Computed values

* Cs3CoFeO5 (#11): r2SCAN+U calculated direct band gap 0.97 eV
* La2SnTe4 (#122): r2SCAN+rVV10 average volume per atom 32.3 Å³/atom
* CaCu2O2 (#141): DFT-r2SCAN modulus of rigidity 31 GPa, Young modulus 83 GPa
* YRh3 (Pm-3m): DFT-PBE density 9.98 g/cc, energy relative to the most stable decomposition products 94 meV atom⁻¹, cohesive energy per atom 5.81 eV/atom, DOS at the Fermi level 1.01 per eV per atom
* YNiAlSi (#36): DFT-r2SCAN density 5.00 g/cc, energy relative to the most stable decomposition products 76 meV atom⁻¹, cohesive energy per atom 4.98 eV/atom, DOS at the Fermi level 0.30 per eV per atom
* BaCd2P2 (#139): r2SCAN+rVV10 magnetization M 0.00 μ_B/atom
* K3Sn2O4F3 (#139): r2SCAN+rVV10 calculated direct band gap 2.35 eV
* VAuAl (#194), spin-paired calculation: DFT-r2SCAN E_f -0.21 eV/atom